First-principles data

| Formula | Symmetry | System | Method | Remark | Result |
|---|---|---|---|---|---|
| Si(110):H (1 H per top Si) | - | etch step (*Si)(*SiH)2SiH + F2(g) → (*SiH)2SiHF + *SiF (F2 breaking the Si-Si back bond), 1.25 nm² cell | r2SCAN+rVV10 | - | length of the new Si-F bond in the product (shorter of two) 1.61 Å; length of the new Si-F bond in the product (longer of two) 1.63 Å |
| gas-phase reaction Si(iBu)Cl3 → SiCl3 + iBu | - | - | CCSD(T)//PBE0-D3(BJ) | - | bond dissociation enthalpy at 298 K 382.0 kJ/mol |
| a-InGaZnO (In:Ga:Zn = 1:1:4) | - | O atom (bonded to 3 In and 1 Zn; 3.35 Å from the defect) at an O vacancy (charge +2; the missing O was bonded to 2 In and 2 Zn; nearest metals Zn at 2.4 Å, In at 2.4 Å, In at 2.4 Å, Zn at 2.9 Å and Zn at 3.4 Å) | HSE06 on r2SCAN geometries | such values missed their lab check; a learned potential made the glass | quadrupole coupling C_Q of ¹⁷O -2.59 MHz |
| second transition state in the aqueous cleavage of the B-O bond of B(OH)2-OSi(OH)3 (a cluster model of borosilicate glass) by water | - | 3 further explicit waters, in pure water, associative path; at this point: H transfer | ωB97M-V/SMD//B3LYP-D4 | - | B-O Wiberg bond order (bond to the leaving group) 0.77; intrinsic atomic orbital charge on the central B 0.91 e; intrinsic atomic orbital charge on the leaving O -0.91 e |
| amorphous In-Ga-Zn oxide (In:Ga:Zn = 1:3:2) | - | Zn atom (bonded to 4 O at 1.87 to 2.13 Å), defect-free, quenched sample 3 | r2SCAN | such values missed their lab check; a learned potential made the glass | quadrupole coupling C_Q of ⁶⁷Zn 29.1 MHz; field-gradient asymmetry η 0.79 |
| the gas-phase ion-pair formation e⁻ + MgCl(OH) → Mg(OH)⁺ + Cl⁻ + e⁻ | - | - | CCSD(T)//ωB97X-D3(BJ) | not checked against measurements | thermochemical threshold energy at 0 K 8.66 eV |
| a-InGaZnO (In:Ga:Zn = 5:1:6) | - | O atom (neighbours In at 2.13 Å (which has 6 O), In at 2.20 Å (6 O), In at 2.25 Å (6 O), In at 2.30 Å (6 O)), defect-free, quenched sample 3, rearranged to a lower form, 1 eV broadening, energy scale calibrated to ZnO's measured peak | r2SCAN with a full core hole | such values missed their lab check; a learned potential made the glass | onset of the O K-edge absorption (where the cross-section reaches 0.25 Mb) 531.62 eV; centroid of the O K-edge absorption (over 528 to 548 eV) 537.89 eV; peak energy of the O K-edge absorption (1st of 3 peaks) 533.1 eV; peak energy of the O K-edge absorption (2nd of 3 peaks) 535.6 eV; peak energy of the O K-edge absorption (3rd of 3 peaks) 537.8 eV |
| gas-phase reaction AlMe2(NMe2) → AlMe(NMe2) + Me | - | - | a collision-limit estimate on CCSD(T)//PBE0-D3(BJ) | not checked against measurements | log10 of an upper bound on the high-pressure rate constant in s⁻¹ (200 °C) -20.1; log10 of an upper bound on the high-pressure rate constant in s⁻¹ (300 °C) -13.4; log10 of an upper bound on the high-pressure rate constant in s⁻¹ (400 °C) -8.7 |
| Al3V | I4/mmm | interstitial Al, D022 structure | RPBE + transition-state theory with r2SCAN vibrations | the same calculation in r2SCAN missed its lab check on diffusion in compounds | log10 of the defect's own diffusion coefficient in cm²/s at 300 °C (in the basal plane) -8.5 |
| hydrogen-passivated germanium (110) surface outside the reaction site | - | reaction SiH3* + H* → SiH2* + H2(g) (elimination from an adsorbed fragment; the group's H leaves with the other site's H) at two bonded surface atoms (Ge-SiH3 and Ge-H), 1.36 nm² cell | r2SCAN+rVV10 | - | zero-point correction to the activation barrier -0.09 eV |
| oxygen interstitial (O_i) in low-density amorphous InGaZnO4, density 5.53 g/cc | - | at a site where it rests at charge 0 as a peroxide ion, with O bonded to Ga at 1.86 Å, and O bonded to Zn at 2.12 Å, Zn at 2.14 Å, In at 2.22 Å, Fermi level at the conduction band minimum, against ½O2 | r2SCAN | a learned potential made the glass; not checked against measurements, and a related check on crystals missed; a single hole may be bound too weakly; one site in one model | formation energy (charge -1) 0.27 eV |
| monoclinic ZrO2 | P21/c | Fe on Zr's site, charge -1, spin 5/2, about C1 symmetry, nucleus: O with 2 Zr at 2.03 to 2.04 Å and 1 Fe at 2.05 Å, 2.05 Å from the atom with the most spin | r2SCAN on HSE06 geometries | - | quadrupole coupling eQVzz/h of ¹⁷O -1.12 MHz; net spin on the atom (in its Voronoi cell) 0.133 electrons |
| gas-phase dissociative electron attachment e⁻ + B(SiMe3)Cl2 → BCl2⁻ + SiMe3 | - | - | ωB97M-V//ωB97X-D3(BJ) | not checked against measurements | thermochemical threshold energy at 0 K 2.52 eV |
| a-Ga2O3 | - | O atom (bonded to 3 Ga; 3.26 Å from the defect) at an O vacancy holding one H (charge +1; as H on metal; the missing O was bonded to 3 Ga; nearest metals Ga at 1.9 Å, Ga at 2.2 Å, Ga at 2.3 Å, Ga at 3.3 Å and Ga at 3.7 Å) | r2SCAN | such values missed their lab check; a learned potential made the glass | quadrupole coupling C_Q of ¹⁷O 4.79 MHz; field-gradient asymmetry η 0.20 |
| CHOH* → CH* + OH* on the Si-terminated ZrSi2(021) surface (c < a < b) | - | - | harmonic transition-state theory on rev-vdW-DF2 | this method missed its lab check on barriers | log10 of the forward rate constant in s⁻¹ (200 °C) 5.0; log10 of the forward rate constant in s⁻¹ (300 °C) 6.4; log10 of the forward rate constant in s⁻¹ (400 °C) 7.5; log10 of the backward rate constant in s⁻¹ (300 °C, per site at unit coverages) -12.0 |
| Mg-doped tetragonal (P42/nmc) HfO2 with Mg on 3.12% of cation sites and compensating vacancies on 1.56% of O sites | - | clamped to the polar phase's (111) plane at -2% biaxial strain, in its own lowest orientation, one quasi-random Hf31MgO63 cell | LDA | not checked against measurements; the tetragonal cell is distorted, and is tetragonal only on average | mean optical permittivity 5.11 |
| reaction Al(acac)Cl2* → Al(acac)Cl* + Cl* on Al-terminated θ-CuAl2(001) | - | acac: acetylacetonate | r2SCAN+rVV10//rev-vdW-DF2 | this method puts whole depositions too far uphill; an adsorbate has partly split; the surface itself rearranges | reaction energy (each species adsorbed separately) -0.06 eV |
| Zr3O | R32 | r2SCAN structure | HSE06 + Boltzmann transport with a constant mean free path | not checked against measurements | transverse orbital magnetoresistance Δρ/ρ (averaged over three axes, with field times mean free path at 100 T nm) 4.9 %; transverse orbital magnetoresistance Δρ/ρ (averaged over three axes, with field times mean free path at 1000 T nm) 110 %; longitudinal orbital magnetoresistance Δρ/ρ (averaged over three axes, with field times mean free path at 100 T nm) 2.3 %; longitudinal orbital magnetoresistance Δρ/ρ (averaged over three axes, with field times mean free path at 1000 T nm) 36 % |
| amorphous Al2O3 with 7.2 OH/nm² | - | Mo(CO)6 adsorbed on a full inhibitor layer of butyltrihydroxysilane (bound by Si(nBu)(OH)3 + OH* → SiC4H11O3* + H2O; 3.6 per nm²), less one molecule per cell,, 1.11 nm² cell | r2SCAN+rVV10 | not checked against measurements; one patch of a glass that a learned potential made; the reference layer relaxed to a lower form; the slab has a lower form | molecular adsorption energy (negative if bound) -0.72 eV |
| zinc-blende GeSi | F-43m | Fe on Ge's site, ordered model, charge -1, 1 unpaired electron, no free-carrier scattering, 1e20 defects/cm³ | HSE06 (partly with r2SCAN force constants) + T-matrix and Boltzmann transport | the same calculation in r2SCAN missed its lab check on dopants that give free carriers; leaves out scattering by the defect's spin or reorientation; rough, as its electronic state depends on the k-points; the real, disordered material conducts heat much less well | mean phonon-defect scattering rate (0.5 THz) 0.78 ns⁻¹; mean phonon-defect scattering rate (1 THz) 38 ns⁻¹; mean phonon-defect scattering rate (1.5 THz) 480 ns⁻¹; mean phonon-defect scattering rate (2 THz) 82 ns⁻¹; mean phonon-defect scattering rate (3 THz) 66 ns⁻¹; mean phonon-defect scattering rate (4 THz) 62 ns⁻¹ |
| polar Pca2₁ ZrO2 with cation-site Ta and anion-site N fractions of 6.25% and 3.12% respectively | - | stress-free, one quasi-random Zr30Ta2O62N2 cell | r2SCAN+rVV10 | not checked against measurements | computed band gap (counting any defect levels) 3.83 eV |
| gas-phase reaction Fe(C6H6)(cod) → Fe(C6H6) + cod | - | cod: 1,5-cyclooctadiene | a collision-limit estimate on ωB97M-V//PBE0-D3(BJ) | not checked against measurements; the functionals disagree widely; spin-contaminated | log10 of an upper bound on the high-pressure rate constant in s⁻¹ (200 °C) -1.3; log10 of an upper bound on the high-pressure rate constant in s⁻¹ (300 °C) 2.6; log10 of an upper bound on the high-pressure rate constant in s⁻¹ (400 °C) 5.3 |
| gaseous TiF(NMe2) | - | name: (dimethylamido)fluorotitanium | CCSD(T)//ωB97X-D3(BJ) | not checked against measurements; spin-contaminated | vertical electron affinity 0.62 eV; adiabatic electron affinity 0.71 eV; anion vertical detachment energy 0.75 eV |
| aqueous oxidation of the Ge-Ge bond of GeH2(GeH3)-GeH3 (a cluster model of germanium) by H2O2 with NH3 | - | 3 further explicit waters, etchant at 1 mol/L, its parts already together, one-step oxidation | ωB97M-V/SMD//B3LYP-D4 | this method missed its lab check; the change with temperature is unreliable; probably too high, as this functional overestimates saddles with a long O-O bond; ωB97M-V's barriers for Ge and SiGe are far above those from measured etch rates | Gibbs energy barrier at 80 °C (largest rise from the reactants or any minimum reached first) 158.3 kJ/mol; log10 of the Eyring rate per bond in s⁻¹ (80 °C, 1 mol/L of preassociated etchant) -10.5 |